DFT results

- palladium nickel platinum germanide (Pd2NiPtGe2) in P-4m2: DFT (LDA) (remark: doubtful: it includes the strain energy of another functional's geometry) ΔH_f -0.47 eV atom⁻¹
- barium yttrium oxide (Ba3Y4O9) in R3, +2% equibiaxial strain in (10-10): PET-OMAD-S (machine-learned potential) mean atomic volume 17.1 Å^3/atom
- LaKSiSe2S2 in P21: DFT-PBEsol (remark: doubtful) m_e* 1.38 m₀
- zirconium scandium aluminum arsenide (ZrSc5AlAs2) in Amm2: DFT (r2SCAN) theoretical density 4.360 g cm⁻³, ⟨d_NN⟩ 2.820 Å, lattice constant a 3.985 Å, b-axis length 12.98 Å, lattice constant c 7.258 Å, Sc-site bond distance averaged over the first neighbor shell 3.124 Å